bixbyite In2O3 [Ia-3], Ti on In's site next to Zn on In's site, charge 0, on the In site with 6 O at 2.18 Å and the In site with 6 O at 2.13 to 2.23 Å by r2SCAN (remark: such values missed their lab check, which had only other elements) → initial-state In 3d BE shift vs. pristine bulk (one atom, 2.8 Å from defect center) 0.09 eV, initial-state In 3d BE shift vs. pristine bulk (one atom, 2.9 Å from defect center) 0.10 eV, initial-state In 3d BE shift vs. pristine bulk (one atom, 3.8 Å from defect center) 0.00 eV, initial-state In 3d BE shift vs. pristine bulk (one atom, 4.5 Å from defect center) -0.06 eV, initial-state In 3d BE shift vs. pristine bulk (one atom, 5.4 Å from defect center) -0.09 eV